Simulation summary

Crystal  Space group  Case  Method  Remark  Result
MnNi4Pt3  #123  -0.5% biaxial strain in the (001) plane  HSE06  not the ground state  net moment 1.10 μB/atom
CSi4Sn3  #25  +2% biaxial strain in the (001) plane  PET-MAD-S 1.6 (machine-learned potential)  -  energy relative to the unstrained cell 6.155 meV/atom; mean in-plane stress, positive in tension 2.180 GPa